Calculated properties

Q: What does PBEsol+SOC give for LaSn2 in Cmmm?
A: The intraband plasma frequency Ωp is 4.1 eV, the square root of the mean-square Fermi velocity is 0.57 ×10⁶ m/s, the DOS at EF summed over both spin channels is 0.55 per eV per atom, the electron-phonon coupling parameter λep is 0.53, the electron–phonon transport coupling constant λtr is 0.55 and the phonon energy at 50% of the integrated transport EPC strength λtr is 8.9 meV.

Task: estimate the r2SCAN meta-GGA result for InSm2Ge2 in P4/mbm.
Answer: ħω_p,a 3.2 eV and c-axis plasma frequency 4.0 eV

Task: estimate the PBEsol+SOC result for Mo3Ta in Immm.
Answer: intraband plasma frequency Ωp 7.2 eV, square root of the mean-square Fermi velocity 0.83 ×10⁶ m/s, DOS at EF summed over both spin channels 0.45 per eV per atom, electron-phonon coupling parameter λep 0.25, electron–phonon transport coupling constant λtr 0.23 and phonon energy at 50% of the integrated transport EPC strength λtr 25 meV

Task: estimate the PBEsol+SOC result for SnZrTe in P4/nmm.
Answer: intraband plasma frequency Ωp 2.1 eV, square root of the mean-square Fermi velocity 0.43 ×10⁶ m/s, DOS at EF summed over both spin channels 0.22 per eV per atom, electron-phonon coupling parameter λep 0.14, electron–phonon transport coupling constant λtr 0.16 and phonon energy at 50% of the integrated transport EPC strength λtr 16 meV